Calculated properties

We ran PBE0-D3(BJ)//ωB97X-D3(BJ) on the gas-phase silylation SiCl(CH3)3 + SiH4 → CH3Si(CH3)2SiH3 + HCl (remark: not checked against measurements) and found that its reaction enthalpy ΔHr (298 K) is 108.8 kJ mol⁻¹.

We ran r2SCAN+rVV10//PBE0-D3(BJ) on the gas-phase reaction Ni(dmap)2 → NiH(dmap) + CH3N(CH3)CH2C(CH3)O (dmap: 1-dimethylamino-2-propoxide) (remark: not checked against measurements; a ground state's spin is unsure) and found that its heat of reaction, ΔH, at 298 K is 242.0 kJ mol⁻¹.

When the gas-phase reaction vtms → SiH(CH3)3 + C2H2 (vtms: vinyltrimethylsilane, SiC5H12) is calculated with r2SCAN+rVV10//PBE0-D3(BJ) (remark: not checked against measurements), the heat of reaction, ΔH, at 298 K is 193.3 kJ mol⁻¹.

When the gas-phase abstraction Rh(EtCp)(chd) + H → Rh(cyclo[C(CHCH3)CHCHCHCH])(chd) + H2 (chd: 1,3-cyclohexadiene) is calculated with ωB97M-V//ωB97X-D3(BJ) (remark: this method missed its lab check on transition metals' reaction enthalpies), the reaction enthalpy ΔHr (298 K) is -57.4 kJ mol⁻¹, the Gibbs free energy of reaction at 100 °C and 1 bar is -70.7 kJ mol⁻¹, the Gibbs free energy of reaction at 200 °C and 1 bar is -74.3 kJ mol⁻¹, the Gibbs free energy of reaction at 300 °C and 1 bar is -77.9 kJ mol⁻¹ and the Gibbs free energy of reaction at 400 °C and 1 bar is -81.6 kJ mol⁻¹.

We ran r2SCAN-D4//PBE0-D3(BJ) on the gas-phase reaction Pd(hfac)2 + NH3 → Pd(NH2)(hfac) + Hhfac (hfac: hexafluoroacetylacetonato) (remark: not checked against measurements) and found that its ΔrH(298 K) is 176.8 kJ mol⁻¹.

When the gas-phase reaction ZrCl4 → ZrCl3 + Cl is calculated with r2SCAN-D4//PBE0-D3(BJ) (remark: not checked against measurements), the heat of reaction, ΔH, at 298 K is 481.3 kJ mol⁻¹.

When the gas-phase reaction Al(NEtMe)3 + H2S → Al(NEtMe)2(SH) + HNEtMe is calculated with PBE0-D3(BJ) (remark: not checked against measurements), the ΔrH(298 K) is -37.5 kJ mol⁻¹ and the ΔS_rxn at 298 K and 1 bar is 34 J/(mol K).

When the gas-phase reaction GaMe2(NHEt) → GaHMe2 + HN=CHMe is calculated with CCSD(T)//PBE0-D3(BJ) (remark: not checked against measurements), the ΔrH(298 K) is 141.6 kJ mol⁻¹.

We ran r2SCAN-D4//ωB97X-D3(BJ) on the gas-phase ligand exchange Ni(CH2CHCH2)Cp + BH3 → NiHCp + BH2CH2CHCH2 (remark: not checked against measurements) and found that its reaction enthalpy ΔHr (298 K) is 112.5 kJ mol⁻¹.

When the gas-phase reaction Pt(MeCp)(CH3)3 → Pt(MeCp)(CH3) + C2H6 is calculated with r2SCAN-D4//PBE0-D3(BJ) (remark: not checked against measurements; a ground state's spin is unsure), the heat of reaction, ΔH, at 298 K is 97.9 kJ mol⁻¹.

We ran ωB97M-V//PBE0-D3(BJ) in PySCF on the gas-phase reaction PH2(tBu) → P(tBu) + H2 (remark: not checked against measurements) and found that its ΔrH(298 K) is 237.3 kJ mol⁻¹.

When the gas-phase reaction CH3C(CH2)NCH2 → CH2CCH2 + CH2NH is calculated with rev-vdW-DF2//PBE0-D3(BJ) (remark: not checked against measurements), the heat of reaction, ΔH, at 298 K is 142.2 kJ mol⁻¹.